compound & symmetry & case & functional & remark & top optical phonon [cm-1] \\
\hline
Ti4ZnCoN2 & Amm2 & -1.2% biaxial strain in the (010) plane & PET-OMat-S (machine-learned potential) & without LO-TO splitting & 600 \\
ordered Cs$_{0.5}$Rb$_{1.5}$TlAgTe$_{2}$ & Pm, no. 6 & on the lattice of CsRb3Tl2In2Te4 & PET-OMat-S (machine-learned potential) & without LO-TO splitting & 126 \\
CaMgSn$_{2}$O$_{6}$ & Imm2, no. 44 & - & r2SCAN+D3(BJ) & without LO-TO splitting & 759 \\
RbKBr2 & Fm-3m & on the lattice of RbKCl2 & GGA-PBEsol & without LO-TO splitting & 121 \\
WNbS$_{2}$Se$_{2}$ & P$\bar{6}$m2, no. 187 & on the lattice of WVS2Se2 & HSE06+D3(BJ) & without LO-TO splitting & 452 \\
Cs$_{2}$CaCd$_{2}$Se$_{4}$ & C2/m, no. 12 & -2% biaxial strain in the (010) plane & r²SCAN & without LO-TO splitting & 215 \\
La$_{2}$CoRh$_{2}$Ni & C2/m, no. 12 & +1.6% uniaxial strain along [010] & HSE & without LO-TO splitting & 250 \\
SrScAlTeSe$_{3}$ & Aem2, no. 39 & - & GGA-PBEsol & without LO-TO splitting & 381 \\
CaZrO3 & R3c & - & HSE & without LO-TO splitting & 781 \\
In$_{6}$PSb$_{5}$ & C222, no. 21 & at 0.5 GPa & PET-OMat-S (machine-learned potential) & without LO-TO splitting & 272 \\
kesterite-type Cu$_{2}$ZnGeTe$_{4}$ & - & -1% biaxial strain in the (001) plane & MACE-MPA-0 (machine-learned potential) & without LO-TO splitting & 190 \\
La$_{2}$InFeO$_{6}$ & R$\bar{3}$, no. 148 & - & HSE & not the ground state; without LO-TO splitting & 678 \\
TiCu$_{2}$Sb & P4/mmm, no. 123 & - & PET-OMAD-S (machine-learned potential) & without LO-TO splitting & 284 \\
TlPF4 & C2 & - & SevenNet-l3i5 (machine-learned potential) & without LO-TO splitting & 761 \\
Hf$_{2}$Ti$_{2}$CN$_{3}$ & Pmmm, no. 47 & - & PET-OMAD-S (machine-learned potential) & without LO-TO splitting & 722 \\
Cd5MgSe4Te2 & P3m1 & - & GGA-PBEsol & without LO-TO splitting & 284 \\